Simulation summary

formula & case & method & remark & result \\
\hline
the gas-phase dissociative ionization e⁻ + AuMe(C2H4) → Au(C2H4)⁺ + CH3 + 2 e⁻ & - & r²SCAN-D4//ωB97X-D3(BJ) & not checked against measurements & thermochemical threshold energy at 0 K 10.12 eV \\
coincidence interface of Ru(0001) with bcc Ta(110) & matched at 6:5 surface cells, rotated by 19.5°, Ta strained by 0.2% and -1.8% & RPBE & the same calculation in r2SCAN missed its lab check; an idealized interface & work of adhesion 4.46 J/m² \\